Computed values

the gas-phase reaction RuO4 + SiH(OSiH3)3 → RuH(O)3(OSi(OSiH3)3), second reactant: a molecular model of a hydride; surface modeled: silica; PBE0-D3(BJ)//ωB97X-D3(BJ) (remark: not checked against measurements; a species has a lower, rearranged form); enthalpy of reaction at 298 K -48.5 kJ mol⁻¹
vapor-phase exchange reaction of InCl₃ with SiH₃N(CH₃)₂ yielding In(N(CH₃)₂)Cl₂ and SiH₃Cl; CCSD(T)//ωB97X-D3(BJ) (remark: not checked against measurements); enthalpy of reaction at 298 K 38.8 kJ mol⁻¹
gas-phase reaction MoO2I → MoOI + O; ωB97M-V//PBE0-D3(BJ) (remark: not checked against measurements); reaction enthalpy at 298 K 588.1 kJ mol⁻¹
gas-phase oxidative addition IrCp + Si2H6 → Ir(SiH3)2Cp; CCSD(T)//ωB97X-D3(BJ) (remark: the same calculation in ωB97M-V missed its lab check on transition metals' reaction enthalpies; strong spin-orbit coupling is left out); enthalpy of reaction at 298 K -359.5 kJ mol⁻¹
gas-phase reaction In(OtBu)3 + H2O → In(OH)(OtBu)2 + tBuOH; CCSD(T)//PBE0-D3(BJ) (remark: not checked against measurements); reaction enthalpy at 298 K 12.3 kJ mol⁻¹
bimolecular gas-phase insertion step SiF₂ + MoCl₄ → Mo(SiClF₂)Cl₃; PBE0-D3(BJ)//ωB97X-D3(BJ) (remark: the same calculation in ωB97M-V missed its lab check on transition metals' reaction enthalpies); enthalpy of reaction at 298 K -163.0 kJ mol⁻¹
protolytic cleavage of a ligand from PtCl₂(CO)₂ by CH₃CH(CH₃)OH yielding Pt(CH₃CH(CH₃)O)Cl(CO)₂ and HCl in the gas phase; ωB97M-V//ωB97X-D3(BJ) (remark: this method missed its lab check on transition metals' reaction enthalpies); enthalpy of reaction at 298 K 73.7 kJ mol⁻¹; reaction Gibbs free energy (T = 100 °C, p = 1 bar) 85.8 kJ mol⁻¹; reaction Gibbs free energy (T = 200 °C, p = 1 bar) 89.5 kJ mol⁻¹; reaction Gibbs free energy (T = 300 °C, p = 1 bar) 93.3 kJ mol⁻¹; reaction Gibbs free energy (T = 400 °C, p = 1 bar) 97.0 kJ mol⁻¹
gas-phase reaction vtms → Si(CH3)2(CHCH2) + CH3, vtms: vinyltrimethylsilane, SiC5H12; ωB97M-V//PBE0-D3(BJ); reaction enthalpy at 298 K 387.5 kJ mol⁻¹
gas-phase reaction HfI4 + SiH3OH → Hf(OSiH3)I3 + HI, second reactant: a molecular model of a lone silanol, in its smallest model; surface modeled: silica; ωB97M-V//ωB97X-D3(BJ) (remark: not checked against measurements); enthalpy of reaction at 298 K -38.3 kJ mol⁻¹; reaction Gibbs free energy (T = 100 °C, p = 1 bar) -42.9 kJ mol⁻¹; reaction Gibbs free energy (T = 200 °C, p = 1 bar) -43.7 kJ mol⁻¹; reaction Gibbs free energy (T = 300 °C, p = 1 bar) -44.5 kJ mol⁻¹; reaction Gibbs free energy (T = 400 °C, p = 1 bar) -45.4 kJ mol⁻¹
vapor-phase conversion of RhCl(CO) into RhH(NH₂)Cl(CO) via NH₃ oxidative addition; PBE0-D3(BJ)//ωB97X-D3(BJ) (remark: the same calculation in ωB97M-V missed its lab check on transition metals' reaction enthalpies); enthalpy of reaction at 298 K -20.9 kJ mol⁻¹
gas-phase reaction SiF2 → SiF + F; PBE0-D3(BJ); reaction enthalpy at 298 K 621.4 kJ mol⁻¹; entropy change of the reaction at 298 K and 1 bar 128 J/(mol K)
the gas-phase reaction Al(acac)Cl2 → Al(acac)Cl + Cl, acac: acetylacetonate; PBE0-D3(BJ) (remark: not checked against measurements); reaction enthalpy at 298 K 513.2 kJ mol⁻¹; entropy change of the reaction at 298 K and 1 bar 134 J/(mol K)
the gas-phase reaction W(OMe)5 → WH(OMe)4 + HCHO; r2SCAN-D4//PBE0-D3(BJ) (remark: not checked against measurements); reaction enthalpy at 298 K 204.9 kJ mol⁻¹
gas-phase reaction Ti(N(CH3)2)4 + SiH(NH2)3 → TiH(N(CH3)2)3 + Si(NH2)3(N(CH3)2), second reactant: a molecular model of a hydride on nitride; surface modeled: silicon nitride; ωB97M-V//ωB97X-D3(BJ) (remark: not checked against measurements); enthalpy of reaction at 298 K 18.6 kJ mol⁻¹; reaction Gibbs free energy (T = 100 °C, p = 1 bar) 22.4 kJ mol⁻¹; reaction Gibbs free energy (T = 200 °C, p = 1 bar) 22.7 kJ mol⁻¹; reaction Gibbs free energy (T = 300 °C, p = 1 bar) 22.7 kJ mol⁻¹; reaction Gibbs free energy (T = 400 °C, p = 1 bar) 22.7 kJ mol⁻¹
gas-phase protolysis Mo(CH2CHCH2)Cp(CO)2 + N2H4 → Mo(NH2NH)Cp(CO)2 + CH3CHCH2; PW6B95-D3(BJ)//ωB97X-D3(BJ) (remark: the same calculation in ωB97M-V missed its lab check on transition metals' reaction enthalpies); enthalpy of reaction at 298 K 11.0 kJ mol⁻¹
gas-phase conversion of HfF₄ to Hf(SiHCl₂)F₃ via silylation by SiH₂Cl₂ with release of HF; ωB97M-V//ωB97X-D3(BJ) (remark: not checked against measurements); enthalpy of reaction at 298 K 218.6 kJ mol⁻¹; reaction Gibbs free energy (T = 100 °C, p = 1 bar) 218.4 kJ mol⁻¹; reaction Gibbs free energy (T = 200 °C, p = 1 bar) 219.0 kJ mol⁻¹; reaction Gibbs free energy (T = 300 °C, p = 1 bar) 219.5 kJ mol⁻¹; reaction Gibbs free energy (T = 400 °C, p = 1 bar) 220.1 kJ mol⁻¹
gas-phase reaction ZnBr2 + NH3 → ZnBr(NH2) + HBr; r2SCAN-D4//PBE0-D3(BJ) (remark: not checked against measurements); reaction enthalpy at 298 K 117.6 kJ mol⁻¹
gas-phase reaction BMe2(OiPr) → BHMe2 + Me2CO; ωB97M(2)//PBE0-D3(BJ) (remark: not checked against measurements); reaction enthalpy at 298 K 194.5 kJ mol⁻¹
the gas-phase reaction SrCp2 + HF → SrCpF + CpH; PBE0-D3(BJ) (remark: not checked against measurements); reaction enthalpy at 298 K 3.4 kJ mol⁻¹; ΔrS(298 K, 1 bar) 22 J/(mol K)
gas-phase silylation Ni(acac)2 + SiH4 → Ni(SiH3)(acac) + Hacac, Hacac: acetylacetone (enol), acac: acetylacetonate; PBE0-D3(BJ)//ωB97X-D3(BJ) (remark: not checked against measurements; a ground state's spin is unsure); enthalpy of reaction at 298 K 134.9 kJ mol⁻¹
the gas-phase reaction Ir(acac)(cod) + NH3 → Ir(NH2)(cod) + Hacac, acac: acetylacetonato, cod: 1,5-cyclooctadiene; r2SCAN-D4//PBE0-D3(BJ) (remark: not checked against measurements; a species has a lower, rearranged form); reaction enthalpy at 298 K 177.8 kJ mol⁻¹
gas-phase reaction MoCl5 + H2O → MoCl4(OH) + HCl; CCSD(T)//PBE0-D3(BJ) (remark: not checked against measurements); reaction enthalpy at 298 K -4.4 kJ mol⁻¹
gas-phase reaction cyclo[CH2CH2CH2CH2CH2CH2CHCH] → cyclo[CH2CH2CH2CH2CH2CHCHCH] + H; RPBE//PBE0-D3(BJ) (remark: not checked against measurements); reaction enthalpy at 298 K 312.4 kJ mol⁻¹
gas-phase reaction Co(acac)(cod) + H2 → CoH(cod) + Hacac, acac: acetylacetonato, cod: 1,5-cyclooctadiene; ωB97M(2)//PBE0-D3(BJ) (remark: not checked against measurements; a ground state's spin is unsure); reaction enthalpy at 298 K 194.8 kJ mol⁻¹